crystal & system & method & remark & result \\
\hline
amorphous CaMgSi2O6 & one Ar atom & rev-vdW-DF2 on r2SCAN+rVV10 geometries & not checked against measurements; a learned potential made the glass; in some cells a lower path may be missing, or the top is approximate, as no saddle converged & median of ETS − E_gas for permeation over 5 cells (TS: highest point of the easiest path through the glass, gas: free-gas reference state) 2.45 eV; median diffusion activation energy ED (5 cells, maximum along the most favourable pathway through the glass, measured from the most stable site) 2.52 eV \\
amorphous GeSe2 network & one Ne atom, at one cell's bottleneck, in a ring of 10 Ge and 10 Se atoms, centred 2.5 Å from the nearest atom of the undisturbed glass, closest contact Ne to Se 2.78 Å & r2SCAN+rVV10 & not checked against measurements; a learned potential made the glass & Ea for permeation (highest transition state on the easiest route through the glass vs. the free gas) 0.20 eV; ETS − E_min for diffusion (TS: highest point of the easiest path through the glass, min: lowest-energy site) 0.32 eV; ΔE_ZPE for the barrier to permeation 0.02 eV \\
amorphous Al3O3N network & one N2 molecule, at one cell's bottleneck, in a ring of 6 Al and 6 O atoms, centred 0.77 Å from the nearest atom of the undisturbed glass, closest contact N to Al 1.92 Å & rev-vdW-DF2 on r2SCAN+rVV10 geometries & not checked against measurements; a learned potential made the glass; bonds of the glass change; for the intact gas, which may also react with the glass; a lower path may be missing & Ea for permeation (highest transition state on the easiest route through the glass vs. the free gas) 4.61 eV; ETS − E_min for diffusion (TS: highest point of the easiest path through the glass, min: lowest-energy site) 3.44 eV \\
SiOₓ glass (x = 1.5, simulated as Si44O66) & one N2 molecule, at one cell's bottleneck, in a ring of 6 Si and 6 O atoms, centred 2.18 Å from the nearest atom of the undisturbed glass, closest contact N to O 2.58 Å & r2SCAN+rVV10 & not checked against measurements; the glass is a bond-switching model & Ea for permeation (highest transition state on the easiest route through the glass vs. the free gas) 0.93 eV; ETS − E_min for diffusion (TS: highest point of the easiest path through the glass, min: lowest-energy site) 1.19 eV; ΔE_ZPE for the barrier to permeation 0.06 eV \\